Computed values

r2SCAN gives hexagonal CuNb (space group P6₃/mmc) (remark: doubtful) a N(E) within ~0.2 eV of E_F of 0.513 states/eV per atom and a ⟨v_F⟩ of 2.824 10⁵ m/s. PBEsol gives hexagonal Nb₃HfN₄ (space group P6̄m2) (with the lattice vectors of HfZr₃N₄) a N(E) within ~0.2 eV of E_F of 0.352 states/eV per atom. optB88-vdW gives B2NP (space group P-4m2) a volume of 9 Å^3/atom. revTPSS gives tetragonal AlIn₂P₂Sb (space group I4̄m2) (with the lattice vectors of In₂AlAs₂Sb) a calculated direct band gap of 0.207 eV.